First-principles data

According to VASP (PBE, k-mesh), the neutral OV center in 3C-SiC with two back Ge atoms under (+2, +2, +2)% strain has a zero-phonon line of 0.8860 eV, a Huang-Rhys factor S of 0.999 and a Stark dipole along z of -1.25 D.
According to ΔSCF r2SCAN, a charge-neutral OV centre with a single back-site carbon in 3C-SiC under an applied strain of (−1, +1, +0.5)% has a zero-phonon line of 1.018 eV.
At the ΔSCF with r2SCAN (spin-purified singlet) level, the C_B(-1,0) C_B(0,0) C_B(1,0) C_B(1,1) C_N(-1,-1) C_N(0,-1) C_N(1,0) Be_B(0,1) defect complex in hBN at strain ε = (0%, +1%) shows a zero-phonon line of 2.701 eV.